Calculated properties

Ti$_3$Si (I4/mmm, no. 139) by BEEF-vdW -> formation energy per atom -0.42 eV/atom
Ti$_4$GePN$_2$ (P$\bar{6}$m2, no. 187) by r²SCAN-L -> formation energy per atom -1.37 eV/atom
ZrIn$_6$ (Fm$\bar{3}$m, no. 225) by r2SCAN meta-GGA -> formation energy per atom -0.17 eV/atom
Mg$_4$TeO$_7$ (R3, no. 146) by DFT (PBEsol) -> formation energy per atom -1.43 eV/atom
Ca$_6$Si$_2$O (Fm$\bar{3}$m, no. 225) by SevenNet-l3i5 (machine-learned potential) -> formation energy per atom -0.88 eV/atom
HfCuGa (P$\bar{6}$m2, no. 187) by SevenNet-l3i5 (machine-learned potential) -> formation energy per atom -0.39 eV/atom
Hf$_6$Al$_3$C$_2$N (C2/m, no. 12) by PET-OMat-S (machine-learned potential) -> formation energy per atom -0.84 eV/atom
Zn7Se2Te5 (R3m) by N12 -> formation energy per atom -0.45 eV/atom
MgZr3P (Pm-3m) by MACE-MPA-0 (machine-learned potential) -> formation energy per atom -0.28 eV/atom
BaIn$_2$Ga$_2$ (I4/mmm, no. 139) by HSE06 hybrid DFT -> formation energy per atom -0.46 eV/atom
ordered In$_{0.5}$Al$_{0.5}$Te (R$\bar{3}$m, no. 166) by MACE-MPA-0 (machine-learned potential) -> formation energy per atom -0.32 eV/atom
V$_2$TaWGe$_8$ (P$\bar{1}$, no. 2) by N12 -> formation energy per atom -0.32 eV/atom
Cd2Hg2ZnSe5 (Cm) by HSE06 hybrid DFT -> formation energy per atom -0.60 eV/atom
LaPt$_2$Sn$_2$ (I4/mmm, no. 139) by HSE06 hybrid DFT (remark: doubtful: it includes the strain energy of another functional's geometry) -> formation energy per atom -0.99 eV/atom
Na$_2$CdSnSe$_4$ (I$\bar{4}$, no. 82) by DFT (PBEsol) -> formation energy per atom -0.70 eV/atom
Zn$_2$PbSnS$_4$ (P2/m, no. 10) by r2SCAN meta-GGA -> formation energy per atom -0.56 eV/atom
CsRbAuAs (Ama2, no. 40) by AM05 (remark: doubtful: it includes the strain energy of another functional's geometry) -> formation energy per atom -0.43 eV/atom
KInS (Cmcm, no. 63) by vdW-DF3-opt1 (remark: doubtful: it includes the strain energy of another functional's geometry) -> formation energy per atom -0.90 eV/atom
ordered ZrTaAl$_{0.75}$Ga$_{0.25}$ (Amm2, no. 38) by r2SCAN meta-GGA -> formation energy per atom -0.35 eV/atom
In2Ga4P3Bi3 (P3m1) by HSE06 hybrid DFT (remark: doubtful: it includes the strain energy of another functional's geometry) -> formation energy per atom -0.11 eV/atom
RbIBr$_2$ (P6$_3$/mmc, no. 194) by SevenNet-l3i5 (machine-learned potential) -> formation energy per atom -1.07 eV/atom
TiWPtCu (Pmmm, no. 47) by MACE-MPA-0 (machine-learned potential) (remark: doubtful: it relaxed to a cell whose proportions differ from the given one's by over 8%) -> formation energy per atom -0.23 eV/atom
BaIn$_4$GeSi$_2$ (P4/mmm, no. 123) by SG4 -> formation energy per atom -0.08 eV/atom
Hf2ZrTiSi2 (Fmm2) by HSE06 hybrid DFT -> formation energy per atom -0.77 eV/atom
WPt$_2$Ni (I4/mmm, no. 139) by AM05 -> formation energy per atom -0.27 eV/atom
SrLaNaSSe2 (Cmcm, orthorhombic) by r²SCAN+D3(BJ)-ATM -> formation energy per atom -2.04 eV/atom
Ca$_2$AuZn$_3$ (Cm, no. 8) by PET-OMat-S (machine-learned potential) -> formation energy per atom -0.47 eV/atom
Ge$_4$S$_5$O$_3$ (P1, no. 1) by DFT-LDA -> formation energy per atom -0.88 eV/atom
Cs$_2$RbWF$_6$ (Fm$\bar{3}$m, no. 225) by r²SCAN+D3(BJ)+SOC -> formation energy per atom -2.61 eV/atom
ordered Rb$_{0.5}$K$_{0.5}$AuSe$_{0.75}$S$_{0.25}$ (Imm2, no. 44) by DFT (PBEsol) -> formation energy per atom -0.68 eV/atom
PtRuNi$_2$Si$_2$ (P4mm, no. 99) by PET-OMat-S (machine-learned potential) -> formation energy per atom -0.54 eV/atom
Ge$_3$SeS$_5$ (R3, no. 146) by r²SCAN+D3(BJ) -> formation energy per atom -0.33 eV/atom